First-principles data

- In<sub>3</sub>(PO<sub>4</sub>)<sub>2</sub> (100) surface (space group I-43d, No. 220), terminated by 0.5 In (out of 3 In) over a half-occupied layer of O, P, 2 O, 2.5 In (out of 3 In) and 2 O, from the bulk band edges: r2SCAN meta-GGA ionization potential (IP) 6.67 eV